Calculated properties

The B–N complex (B$_{Ga}$–N$_{i}$) in hexagonal GaN (Cs geometry, charge q = +3) was studied in PBEsol at r²SCAN's lattice, where its ⟨d(N–N)⟩ over 2 N neighbors of the defect N equals 1.323 Å and its mean B–N distance (defect B to 3 N neighbours) equals 1.466 Å.

Within HSE, N on B's site next to O on N's site in h-BN (P63/mmc) (at the measured lattice, charge +1, Cs symmetry) is found to have a ⟨d(N–N)⟩ over 2 N neighbors of the defect N of 1.308 Å and a mean O–B distance (defect O to 2 B neighbours) of 1.377 Å.